Calculated properties

We ran DFT-PBEsol on Cu2NCl in #5 (remark: doubtful) and found that its electronic DOS in a window of about ±0.2 eV centered on the Fermi energy is 0.202 states/eV per atom.

We ran DFT-r2SCAN on the (100) face of TiNbGeSi3 in #5 (slab thickness = 8.4 Å) and found that its electronic DOS in a window of about ±0.2 eV centered on the Fermi energy is 0.483 states/eV per atom.

We ran DFT-r2SCAN on Hf2ZrCN2 in #164 and found that its electronic DOS in a window of about ±0.2 eV centered on the Fermi energy is 0.256 states/eV per atom.

When the (11-20) face of TiRh in #187 (slab thickness = 8.6 Å) is calculated with DFT-PBE, the electronic DOS in a window of about ±0.2 eV centered on the Fermi energy is 1.417 states/eV per atom.

We ran DFT-PBEsol on the (11-20) face of PdAu in #166 (slab thickness = 4.2 Å) and found that its electronic DOS in a window of about ±0.2 eV centered on the Fermi energy is 1.140 states/eV per atom.

We ran DFT-r2SCAN on HfNbC2 in #187 and found that its electronic DOS in a window of about ±0.2 eV centered on the Fermi energy is 0.500 states/eV per atom and its average v_F is 4.427 10⁵ m/s.

We ran DFT-PBE on the (100) face of TaTiSi2 in #65 (slab thickness = 3.6 Å) (remark: doubtful) and found that its electronic DOS in a window of about ±0.2 eV centered on the Fermi energy is 1.182 states/eV per atom.

When the (0001) surface of hcp Ni in P63/mmc (16.3 Å film) is calculated with WC, the electronic DOS in a window of about ±0.2 eV centered on the Fermi energy is 2.074 states/eV per atom, the degree of spin polarisation around E_F is -83.05 % and the maximum local spin moment is 0.711 μ_B.